Calculated properties

TaNbSe₂Te₂ (P6̄m2, No. 187) by PBE+D3(BJ) (remark: doubtful) -> density of states N(E) averaged over approximately E_F ± 0.4 eV 0.800 states/eV per atom
PtCu4Al2 (R3m) by GGA-PBEsol -> density of states N(E) averaged over approximately E_F ± 0.4 eV 0.344 states/eV per atom
TaWSe₄, nanosheet by vdW-DF -> density of states N(E) averaged over approximately E_F ± 0.4 eV 0.478 states/eV per atom
Y₂CO (R3̄m, No. 166), N at the O position (N_{O}), 1 in 7 by DFT-LDA -> density of states N(E) averaged over approximately E_F ± 0.4 eV 0.246 states/eV per atom
CeCu₂SiGe (I4mm, No. 107) by GGA-PBEsol -> density of states N(E) averaged over approximately E_F ± 0.4 eV 1.121 states/eV per atom, near-E_F spin polarization 24.61 %, maximum local spin moment 0.224 Bohr magnetons
Zr₂V₂S₃Se₅, nanosheet by GGA-PBEsol -> density of states N(E) averaged over approximately E_F ± 0.4 eV 0.450 states/eV per atom, near-E_F spin polarization 31.60 %, maximum local spin moment 0.907 Bohr magnetons
RuNi₂AgAl₄ (P4/mmm, No. 123) by DFT-LDA -> density of states N(E) averaged over approximately E_F ± 0.4 eV 0.440 states/eV per atom
C14 Laves phase LuOs₂, Ta at the Lu position (Ta_{Lu}), 25% Ta by optB88-vdW -> density of states N(E) averaged over approximately E_F ± 0.4 eV 0.905 states/eV per atom
Pb2TiRuO6 (I4/m), F substituting for O (site 1 of 2), 16.7% F by GGA-PBEsol -> density of states N(E) averaged over approximately E_F ± 0.4 eV 0.364 states/eV per atom, near-E_F spin polarization -42.34 %, total spin moment m_s of the cell 0.947 Bohr magnetons, maximum local spin moment 0.708 Bohr magnetons
fluorite-type CoSi2 (Fm-3m), Cu substituting for Co, 1 in 8 by vdW-DF-cx -> density of states N(E) averaged over approximately E_F ± 0.4 eV 0.285 states/eV per atom
Zr3CN2 (P-3m1), Pb substituting for Zr (next to 6 N), 1 in 12 by GGA-PBEsol -> density of states N(E) averaged over approximately E_F ± 0.4 eV 0.244 states/eV per atom
Si₄CGe₃ (Amm2, No. 38), neutral C antisite on the Si site (C_{Si}) (next to 2 C), 32-atom cell by GGA-PBEsol -> density of states N(E) averaged over approximately E_F ± 0.4 eV 0.249 states/eV per atom
MoReS₄, Bi at the Re position (Bi_{Re}) in a sheet, under +1.6% of biaxial strain in its plane, 16.7% Bi by GGA-PBEsol -> density of states N(E) averaged over approximately E_F ± 0.4 eV 0.265 states/eV per atom
Ti₃NbB₄ (Pm, No. 6), neutral B monovacancy (V_{B}) (site 1 of 4), under -2.4% of biaxial strain in the (010) plane (on the ordered crystal's own axes), 32-atom cell by GGA-PBE -> density of states N(E) averaged over approximately E_F ± 0.4 eV 0.519 states/eV per atom
Au₃Cu (P4/mmm, No. 123), Fe at the Cu position (Fe_{Cu}), 1 in 8 by GGA-PBEsol -> density of states N(E) averaged over approximately E_F ± 0.4 eV 0.370 states/eV per atom, near-E_F spin polarization -22.65 %, total spin moment m_s of the cell 3.277 Bohr magnetons, maximum local spin moment 3.062 Bohr magnetons
Ca₃Au₃PSb₂ (P6̄, No. 174), S at the Sb position (S_{Sb}) (next to 6 Au and 3 Ca), 25% S by GGA-PBEsol -> density of states N(E) averaged over approximately E_F ± 0.4 eV 0.186 states/eV per atom
HfZrCN (R3m, No. 160) by GGA-PBE -> density of states N(E) averaged over approximately E_F ± 0.4 eV 0.235 states/eV per atom
TiTaSi4 (P2/c), Zr substituting for Ti, 25% Zr by r²SCAN -> density of states N(E) averaged over approximately E_F ± 0.4 eV 0.256 states/eV per atom
Mo3B (Cmcm), O substituting for B, 1 in 6 by r²SCAN -> density of states N(E) averaged over approximately E_F ± 0.4 eV 0.619 states/eV per atom
C15 ZrMo₂, W at the Mo position (W_{Mo}), 1 in 16 by AM05 -> density of states N(E) averaged over approximately E_F ± 0.4 eV 0.604 states/eV per atom
Pt₃NiAl₆ (P3m1, No. 156), Au at the Pt position (Au_{Pt}) (site 2 of 3), 1 in 9 by GGA-PBEsol -> density of states N(E) averaged over approximately E_F ± 0.4 eV 0.209 states/eV per atom
RuCoAl₂ (R3̄m, No. 166), Pd at the Co position (Pd_{Co}), 1 in 8 by r²SCAN -> density of states N(E) averaged over approximately E_F ± 0.4 eV 0.417 states/eV per atom
Pt₄SSe₃Te₄ (P3m1, No. 156), As at the Te position (As_{Te}) (site 2 of 4), 25% As by optB88-vdW -> density of states N(E) averaged over approximately E_F ± 0.4 eV 0.363 states/eV per atom
PtPd₅Si₃ (Amm2, No. 38), neutral Pt antisite on the Si site (Pt_{Si}) (next to 7 Pd and 2 Pt), 36-atom cell by GGA-PBEsol -> density of states N(E) averaged over approximately E_F ± 0.4 eV 0.369 states/eV per atom